Calculated properties

Formula	Space group	Theory	Remark	O vacancy migration barrier along the lowest-energy path (HSE06) [eV]
ZnWO4	P2/c	HSE06 (on a learned potential's structures, which DFT didn't relax again where its forces were small, with any size correction from that potential's own relaxations, and in HSE06's lattice)	here with no correction for the supercell's size	1.06